DFT results

We ran DFT-HSE06 on the In_Ti defect in rutile (titanium dioxide) and found that its off-center displacement of In (charge state +1) is 0.12 angstrom.